ZnS (wurtzite), Ca content 4.17% of cation sites, fully relaxed, single Zn46Ca2S48 SQS, single domain by hybrid DFT (HSE06) (remark: not checked against measurements) => stiffness matrix element C11 116 GPa, stiffness matrix element C12 55 GPa, stiffness matrix element C13 45 GPa, stiffness matrix element C33 129 GPa, stiffness matrix element C44 27 GPa
wz-AlN containing Mg and Zr at overall cation-site fractions of 25% and 25%, with both dopants limited to every other (0001) cation layer, monodomain state, Al24Mg12Zr12N48 cell at its equilibrium lattice parameters by DFT (PBEsol) (remark: not checked against measurements) => stiffness matrix element C11 253 GPa, stiffness matrix element C12 117 GPa, stiffness matrix element C13 115 GPa, stiffness matrix element C33 176 GPa, stiffness matrix element C44 67 GPa
Hf0.5Zr0.5O2 (polar orthorhombic Pca2₁) doped with Ba on 6.25% of the cation sublattice and charge-balanced by vacancies on 3.12% of O sites, Hf15Zr15Ba2O62 SQS (one configuration), (111) film, in-plane strain 0% biaxial, single domain, long axis labelled 1, polarization axis labelled 3 with its sense taken from the fluorite parent by DFT (LDA) (remark: not checked against measurements) => stiffness matrix element C11 372 GPa, stiffness matrix element C22 328 GPa, stiffness matrix element C33 332 GPa, stiffness matrix element C23 109 GPa, stiffness matrix element C13 118 GPa, stiffness matrix element C12 144 GPa
(Ca, Si)-codoped w-GaN with Ca on 8.33% and Si on 8.33% of cation sites, (0001) layer biaxially strained by 0%, one quasi-random Ga40Ca4Si4N48 structure, one polar domain by r2SCAN+rVV10 (remark: not checked against measurements) => stiffness matrix element C11 320 GPa, stiffness matrix element C12 128 GPa, stiffness matrix element C13 105 GPa, stiffness matrix element C33 343 GPa, stiffness matrix element C44 83 GPa